Simulation summary

## Ga2GeS (#166)
PET-OMat-S (machine-learned potential) results
cell volume per atom: 19.1 Å³/atom

## KScSe2 (#164)
PET-OMAD-S (machine-learned potential) results
cell volume per atom: 25.6 Å³/atom

## ordered Ta0.75Nb0.25Cr2 (#115)
MS-PBEl results
cell volume per atom: 13.5 Å³/atom

## ordered Cu5Sn0.5Ge0.5 (#12)
PET-OMat-S (machine-learned potential) results
cell volume per atom: 13.0 Å³/atom

## B2AsN (#115)
B3PW91 results
cell volume per atom: 9.5 Å³/atom

## Sr2OIBr (#46), biaxially strained by +1.5% in the (100) plane
rev-vdW-DF2 results
cell volume per atom: 30.1 Å³/atom

## MgCdHgCuO4 (#8)
r2SCAN meta-GGA results
cell volume per atom: 13.4 Å³/atom

## La2SnSe (#123)
r2SCAN+SOC results
cell volume per atom: 32.4 Å³/atom

## RuZnGa2 (#123)
GAM results
cell volume per atom: 14.4 Å³/atom

## Ca2Ga4SO7 (R3m)
SevenNet-0 (machine-learned potential) results
cell volume per atom: 12.9 Å³/atom

## MgBeSe2 (#122)
DFT (PBEsol) results
cell volume per atom: 21.1 Å³/atom

## SrMgGaGe2 (I-4m2)
optB86b-vdW results
cell volume per atom: 22.6 Å³/atom